First-principles data

[r2SCAN] surface obtained by adding 7.2 S atoms per nm² to bare Mo(110), recoil ejection of MoS from the surface, kick along the outward normal to the group MoS as a whole with ligands that it shared with its neighbours, which has 10 Mo-Mo, 1 Mo-S and 3 S-Mo bonds to the surface and whose Mo lies 1.72 Å below the highest atom, 0.84 nm² cell at 0 K: average Mo–Mo bond distance to the substrate before the kick = 2.89 angstrom, molybdenum–sulfur bond length to the surface before the kick = 3.14 angstrom, mean length of its S-Mo bonds to the surface before the kick = 2.64 angstrom, Mo–S distance inside the group before the recoil kick = 2.50 angstrom, Q_Bader(group) before recoil = -0.43 e, pre-kick Bader charge of the kicked Mo = 0.26 e